PtInSi4P3 [P1] was studied in GGA-PBEsol, where its calculated direct band gap equals 0.55 eV.